Simulation summary

crystal  case  functional  remark  result
the reaction cyclo[C(CH2CH3)(SiH3)CHCHCHCH]* → (EtCp)* + SiH3* on Si-terminated CoSi2(111)  -  optB88-vdW//rev-vdW-DF2  the same calculation in rev-vdW-DF2 missed its lab check  intrinsic activation energy of the surface step, from the adsorbed reactant 0.83 eV; TS energy vs. gas-phase reactant 0.11 eV
interstitial-type O defect near the boundary of non-crystalline Al2O3 on non-crystalline InGaZn4O7  7.0 Å into the amorphous InGaZn4O7 from interface 2, bonded to 1 In + 3 Zn at charge +2, bonded to 1 Ga + 2 In + 1 Zn at charge -2, Fermi level at the VBM of amorphous InGaZn4O7, against O2 molecules  r²SCAN  one site in one model; the defect moves or rebonds away from this site; not checked against measurements  formation energy (q = +1) 0.55 eV; formation energy (q = 0) 0.67 eV; formation energy (q = -1) 1.40 eV
O_i in a-In-Ga-Zn-O (In:Ga:Zn = 3:1:1)  where at net charge 0 the defect is a peroxide dumbbell, its two O ends bound to In at 2.26/2.29/2.31 Å and 2.27/2.28 Å respectively  HSE06 (relaxed in HSE06)  a learned potential made the glass; not checked against measurements, and a related check on crystals missed; the RPA puts such levels lower in energy; one site in one model  E_c − ε(-2/0) 0.20 eV
aqueous acid–base equilibrium [Co(OH)3(H2O)3] ⇌ H⁺ + [Co(OH)4(H2O)2]⁻  -  PBE0-D3(BJ)/SMD//B3LYP-D4 with no outer waters and a literature proton hydration energy  the same calculation in ωB97M-V/SMD missed its lab check; the method's mean absolute error on like measurements is 4.1 log units  pKa value at 25 °C 13.6